Computed values

TaVO5 (P21/m) was studied in r²SCAN, where its d_min(Ta–first shell) equals 1.857 Å and its distance from Ta to its farthest first-shell neighbor equals 2.236 Å.